Simulation summary

Calculations on one impact of a neutral 25 eV He atom on clean W(100) (incident along the normal, on a line that passes 0.19 Å from W 1.5 Å below the top and 0.21 Å from W 4.7 Å below the top, slab at 0 K, depths below the host's highest atom, negative above it) with r2SCAN molecular dynamics (remark: one trajectory, not a mean) yield a distance between the projectile and the closest atom at time 0.4 fs of 3.52 Å, a distance between the projectile and the closest atom at time 2.3 fs of 3.02 Å, a distance between the projectile and the closest atom at time 4.1 fs of 2.59 Å, a distance between the projectile and the closest atom at time 6.1 fs of 2.28 Å, a distance between the projectile and the closest atom at time 8.1 fs of 1.73 Å and a distance between the projectile and the closest atom at time 10.3 fs of 1.12 Å.
Calculations on one impact of a neutral 50 eV Ar atom on Cl-terminated Si(100)-(2×1) (one Cl per dimer atom) (incident at 55° from the normal, on a line that passes 1.76 Å from Cl 1.9 Å above the top and 0.50 Å from Cl 1.9 Å above the top, slab at 0 K, depths below the host's highest atom, negative above it) with r2SCAN molecular dynamics (remark: one trajectory, not a mean) yield a distance between the projectile and the closest atom at time 0.8 fs of 3.67 Å, a distance between the projectile and the closest atom at time 5 fs of 3.12 Å, a distance between the projectile and the closest atom at time 9.2 fs of 2.61 Å, a distance between the projectile and the closest atom at time 13.4 fs of 2.19 Å, a distance between the projectile and the closest atom at time 17.8 fs of 1.97 Å and a distance between the projectile and the closest atom at time 22.2 fs of 2.04 Å.
Calculations on one impact of a neutral 5 eV H atom on restructured model of amorphous Si3N4 containing NH2 and NH (normal impact, in-plane distance from the aim point 1.12 Å for N (depth 4.2 Å) and 0.41 Å for Si (depth 5.2 Å), sample at 0 K, depths referenced to the topmost host atom, negative outward) with r2SCAN molecular dynamics (remark: one trajectory, not a mean; a learned potential made the glass) yield a distance between the projectile and the closest atom at time 0.3 fs of 2.87 Å, a distance between the projectile and the closest atom at time 2.3 fs of 2.49 Å, a distance between the projectile and the closest atom at time 4.4 fs of 2.23 Å, a distance between the projectile and the closest atom at time 6.4 fs of 2.12 Å, a distance between the projectile and the closest atom at time 8.4 fs of 2.21 Å and a distance between the projectile and the closest atom at time 10.4 fs of 2.24 Å.
Calculations on one impact of a neutral 25 eV Ar atom on a-SiO2 surface at a free OH coverage of 1.4 per nm² (incident along the normal, aimed at a point 0.1 Å from the highest Si atom, on a line that passes 1.28 Å from O at the top and 1.96 Å from H 0.1 Å above the top, slab at 0 K, depths below the host's highest atom, negative above it) with r2SCAN molecular dynamics (remark: one trajectory, not a mean; a learned potential made the glass) yield a distance between the projectile and the closest atom at time 1.2 fs of 3.33 Å, a distance between the projectile and the closest atom at time 7.1 fs of 2.74 Å, a distance between the projectile and the closest atom at time 13.1 fs of 2.21 Å, a distance between the projectile and the closest atom at time 19.4 fs of 1.87 Å, a distance between the projectile and the closest atom at time 28.3 fs of 1.59 Å and a distance between the projectile and the closest atom at time 49.3 fs of 2.30 Å.